First-principles data

InP [F-43m], Bi_P at the P core of the 90° Shockley partial dislocation, Burgers vector 1/6⟨112⟩, line along ⟨110⟩, glide plane (111), core structure: glide set, with the double-period reconstruction, one defect per 16.7 Å of line by r²SCAN -> shortest bond length of Bi at the dislocation core in the 0 charge state 2.64 angstrom, Loewdin partial charge of the bismuth atom at the dislocation core, for overall defect charge 0 0.18 e, distance of the lowest-energy site from the dislocation core centre, charge state 0 0.6 angstrom, Voronoi excess volume, before segregation, of its most favourable core site at charge 0 -4.6 %